DFT results

PbSn₅S₂Se₄ in C2/m | GGA-PBEsol | volume per atom: 25.7 A^3/atom